Simulation summary

Calculations on Na2HgSnSSe3 (space group Cm) with DFT (PBEsol) yield a Debye temperature Θ_D from the average sound velocity of 109.1 K.
Calculations on TlP (space group I4/m) (at 1 GPa) with r2SCAN meta-GGA yield a volume of 26 Å^3/atom.
Calculations on TiWVC3 (space group P3m1) with r²SCAN+rVV10 yield a volume of 10 Å^3/atom.
Calculations on Y2Co2Te (space group P-6m2) with r2SCAN meta-GGA yield a calculated E_g of 0.0 eV.
Calculations on B3AlP3As (space group Amm2) (at 1.5 GPa) with GFN1-xTB (tight binding) yield a volume of 14 Å^3/atom.
Calculations on Na2LiBrI2 (space group Cmcm) with AM05 (remark: doubtful: it includes the strain energy of another functional's geometry) yield a mixing enthalpy with respect to I4/mmm Na3BrI2 and I4/mmm Li3BrI2 of 9.776 meV atom⁻¹.
Calculations on CdZn6S7 (space group R3m) with DFT (PBEsol) yield a volume of 20 Å^3/atom.
Calculations on In4AlGaP2Sb4 (space group P1) with MS2 (remark: doubtful: it includes the strain energy of another functional's geometry) yield a ΔE_f of -0.2 eV/atom.
With rVV10, we obtain for Y2In2Se3S3 (space group Cm) an incompressibility of 38 GPa.
With HSE06 hybrid DFT, we obtain for La2PdSi3 (space group Pmm2) (+3% (001) biaxial strain) a density of states within about 0.2 eV of the Fermi energy of 0.275 states/eV per atom, an E(ε) − E(0) of 19.40 meV atom⁻¹ and an average in-plane stress (tensile positive) of 4.654 GPa.
Calculations on In3GaAsPSb2 (space group Cm) (-1% (001) biaxial strain) with DFT-LDA yield a volume of 28 Å^3/atom.
With PET-OMAD-S (machine-learned potential), we obtain for ZrZn5 (space group P2/m) a highest Γ-point phonon frequency of the simulation cell of 285.5 cm⁻¹.
With r2SCAN meta-GGA, we obtain for InAg2Bi (space group Pmmn) a density of states within about 0.2 eV of the Fermi energy of 0.395 states/eV per atom.
With r2SCAN meta-GGA, we obtain for KAuF4 (space group I4/mcm) (remark: without LO-TO splitting) a highest-frequency Γ mode without LO–TO splitting of 585 cm⁻¹.
With rev-vdW-DF2, we obtain for Ti2Ru (space group P4/mmm) a density of states within about 0.2 eV of the Fermi energy of 0.888 states/eV per atom.
Calculations on Rb2Zn2OSe2 (space group C2/m) (uniaxial strain ∥ [100]: -1%) with PET-OMat-S+D3(BJ) (machine-learned potential) yield a volume of 24 Å^3/atom.